Simulation summary

[DFT-r2SCAN] Heusler CrRu2Ge, (1 1 0) face, CrRu2Ge-terminated, with CrRu2Ge beneath: average surface stress (f_xx + f_yy)/2 (positive in tension) = 2.8 N/m
[DFT-r2SCAN] orthorhombic Fe2Zr3Si3 (Cmcm, orthorhombic), (0 2 1) face, Zr-terminated, with Si beneath: average surface stress (f_xx + f_yy)/2 (positive in tension) = 0.0 N/m
[r²SCAN+rVV10] rhombohedral InGeTe2 (R-3m, rhombohedral), (10-14) face, InGeTe2-terminated, with InGeTe2 beneath: average surface stress (f_xx + f_yy)/2 (positive in tension) = 0.8 N/m
[DFT-r2SCAN] monoclinic Sc5YN6 (C2/m, monoclinic), (1 3 1) face, Sc5YN6-terminated, with Sc5YN6 beneath: average surface stress (f_xx + f_yy)/2 (positive in tension) = 3.0 N/m
[DFT-r2SCAN] orthorhombic AlBi3O6 (Cmc21, orthorhombic), (0 1 0) face, terminated by 2 O, with O beneath: average surface stress (f_xx + f_yy)/2 (positive in tension) = -0.1 N/m
[DFT-r2SCAN] antiperovskite manganese copper nitride, (1 1 1) face, terminated by half a plane of N, with Mn3Cu beneath: average surface stress (f_xx + f_yy)/2 (positive in tension) = 0.3 N/m
[r²SCAN+rVV10] tetragonal InHg2AgSe4 (I-42m, tetragonal), (0 0 1) face, terminated by half a plane of Hg, with 2 Se beneath: average surface stress (f_xx + f_yy)/2 (positive in tension) = 0.3 N/m
[DFT-r2SCAN] rocksalt terbium nitride, (3 1 1) face, terminated by half a plane of Tb, with N beneath (remark: 4f levels left out): average surface stress (f_xx + f_yy)/2 (positive in tension) = 0.2 N/m